rhombohedral Li2MgZnN2(11-20) (space group R3m, #160), 5.2 Å film / DFT-PBEsol / E_vac − E_VBM: 3.76 eV
rhombohedral Fe2TlSnO6 (space group R3, #146), Ru-for-Fe substitution (Ru_Fe) (site 2 of 2), 1 in 8 / DFT (r2SCAN) (remark: doubtful) / substitution energy E_sub: 2.12 eV